Formula, Space group, System, Method, Formation energy per atom [eV atom⁻¹]
ScSn2 intermetallic, P6_222, -, r²SCAN, -0.40
Ba24ThZr2RuO32, P4/mmm, -, r²SCAN, -2.85
ScZrW2MoC5, Pmn2_1, -, r²SCAN, -0.44
yttrium beryllium fluoride (YBe2F7), Pa-3, -, GGA-PBEsol, -3.60
TlMg4Te30O65, R3, spin-restricted, r²SCAN, -1.22
Li6Ba8Mg2NF23, Immm, -, r²SCAN, -3.65
CdCN2, R-3m, -, HSE, 0.09
strontium beryllium oxide (SrBe4O5), Pmn2_1, -, r²SCAN, -2.92
Rb2Os2O9, P-1, -, r²SCAN, -1.33
lead aluminum oxide (PbAl2O4), Ama2, -, r²SCAN, -2.71
rubidium lead iodide (RbPb2I5), I4/mcm, -, vdW-DF3-opt2, -0.86
Ba2Sr2Hf3Nb4O15, P4/mmm, -, r²SCAN, -3.24